At the r²SCAN+rVV10 level, a single Mo adatom on a pseudomorphic Pd overlayer two atomic layers thick on Mo(110) (remark: this method missed its lab check on metal adatoms; a lower site may have been missed; the added element's arrangement is assumed; one such structure, met by chance) shows an atomic adsorption energy with respect to the isolated atom, once incorporated into or reconstructing the surface of -4.730 eV.
According to transition-state theory on HSE06-D3(BJ)//r²SCAN+rVV10, the reaction Hacac → C5H8O2* (in which the surface's Si-Si bond parts; Hacac = acetylacetone (enol)) on H-terminated Si(100)-(2×1), one H per surface dimer atom (cell footprint 1.18 nm², gas pressure set to 10 Pa) (remark: r2SCAN+rVV10 missed its lab check on sticking probabilities; with estimated vibrations) has a common logarithm of the forward reaction rate coefficient (per second, from the adsorbed state) at 250 °C of -2.3.
At the transition-state theory on ωB97M-V//r²SCAN+rVV10 level, the reaction [C6H5S]* + Mo(CO)6 → [C6H5S]Mo(CO)5* + CO at a full inhibitor layer of benzenethiol (bound by PhSH + OH* → C6H5S* + H2O; 2.7 per nm²) on a-Al2O3 with a surface OH coverage of 7.2 per nm² (cell footprint 1.11 nm², gas pressure set to 10 Pa) (remark: not checked against measurements; from a constrained structure, not a true saddle; one patch of a glass that a learned potential made; the slab has a lower form; with estimated vibrations) shows a log10 of net reaction events per site per second at 150 °C, disregarding competing reactions of -8.1, a log10 of net reaction events per site per second at 250 °C, disregarding competing reactions of -6.6 and a log10 of net reaction events per site per second at 350 °C, disregarding competing reactions of -5.6.
At the r²SCAN+rVV10//rev-vdW-DF2 level, the reaction IrCp(CO)2* + O* → IrCp(CO)* + CO2* on Ir(111) (remark: this method puts whole depositions too far uphill) shows a reaction energy with each species adsorbed separately of 0.57 eV.